Simulation summary

r²SCAN predicts that an O atom (bonded to 2 Ga and 1 Zn; 3.67 Å from the defect) at an O vacancy with one H 3.9 Å away (charge -1; as H on metal; the missing O was bonded to 1 In, 2 Ga and 1 Zn; the metals nearest to the vacant site are Ga at 1.8 Å, In at 2.0 Å, In at 2.2 Å, Zn at 2.5 Å and In at 3.2 Å) in amorphous mixed oxide of indium, gallium and zinc in the atomic proportions 1:2:1 (remark: not checked against measurements; a learned potential made the glass; the structure isn't a minimum in HSE06; metals trap two of the electrons, and in HSE06 such forms are almost never as stable as charge +1; without the cell's charged background, about 0.2 eV higher per unit of positive charge; with the core hole its sign may differ) has an initial-state O 1s core-level shift (CLS) from the mean O binding energy in the defect-free film of -0.44 eV and an initial-state O 1s core-level binding energy shift relative to the same atom in the defect-free structure of -0.27 eV.
r²SCAN predicts that a Ga atom (bonded to 4 O; 3.36 Å from the defect) at an O vacancy holding two H (charge 0; as two H on metals; the missing O was bonded to 2 Ga and 1 Zn; nearest metals Ga at 2.0 Å, Zn at 2.0 Å, Ga at 2.3 Å, Ga at 3.2 Å and Ga at 3.2 Å) in amorphous Ga-Zn mixed oxide with a molar Ga-to-Zn ratio of 2:1 (remark: not checked against measurements; a learned potential made the glass; with the core hole its sign may differ) has an initial-state Ga 1s core-level shift (CLS) from the mean Ga binding energy in the defect-free film of 0.45 eV and an initial-state Ga 1s core-level binding energy shift relative to the same atom in the defect-free structure of 0.26 eV.
r²SCAN on r²SCAN+rVV10 geometries gives a C atom (in CH3; bonded to 3 H, and to Zn of the surface) of the adsorbed product of the step AlMe3 → AlMe2* + Me* on bare wurtzite ZnO(10-10) (coverage 0.75 per nm²) (remark: the product may have lower forms) a ground-state Bader charge of C of -0.24 e, an atoms-in-molecules (AIM) charge on C with the core vacancy present and its charge counted of -1.17 e and a Bader electrons gained by the adsorbate upon core-hole creation (overestimates the charge transfer) of 0.39.
HSE06 on r²SCAN geometries gives an O atom (bonded to 2 In, 1 Ga and 1 Zn; 3.69 Å from the defect) at interstitial H (charge +1; as a hydroxyl; nearest metals Zn at 2.5 Å, Zn at 2.6 Å, In at 2.8 Å, In at 2.8 Å and In at 3.2 Å) in amorphous mixed oxide of indium, gallium and zinc in the atomic proportions 2:1:2 (remark: such values missed their lab check; a learned potential made the glass; includes a lasting rearrangement of the glass; the sign means little, as η is near 1) a C_Q(¹⁷O) of 2.15 MHz.